DFT (PBEsol) predicts that LaAs2 [P21/m] has an avg. NN distance at the La site (9 neighbors) of 3.126 Å.